Calculated properties

ReWSe4 [P-3m1, no. 164] (P = 6 GPa) was studied in rev-vdW-DF2, where its change in volume equals -8.998 %.
Within SevenNet-0 (machine-learned potential), CrRu2Rh6 [C2/m, no. 12] (+2.4% biaxial strain parallel to (001)) is found to have a volume of 14.4 Å³/atom.
Within MACE-MPA-0 (machine-learned potential), FeCoAl [P63/mmc] is found to have a formation energy of -0.22 eV/atom.
Be2CdHgSe4 [I-42m, no. 121] was studied in HSE06, where its volume equals 22.5 Å³/atom.
Within MACE-MPA-0 (machine-learned potential), Al3GaN4 [P3m1] is found to have a lowest optical phonon at the zone centre (negative if imaginary) of 126.8 cm⁻¹.
RuAl5 [P4/mmm, no. 123] was studied in HSE06 (remark: doubtful: it includes the strain energy of another functional's geometry), where its formation energy equals -0.30 eV/atom.
CaY3Zn8 [R3m, no. 160] was studied in PET-OMAD-S (machine-learned potential) (remark: without LO-TO splitting), where its highest zone-center phonon frequency equals 202 cm-1.
Cd5Zn2Se3Te4 [R3m, no. 160] was studied in MACE-MPA-0 (machine-learned potential), where its elastic constant C44 equals 12.30 GPa, its Poisson's ratio (Hill average) equals 0.336, its longitudinal speed of sound in a polycrystal equals 3.314 km/s, its transverse speed of sound in a polycrystal equals 1.647 km/s and its elastic Debye temperature equals 173.5 K.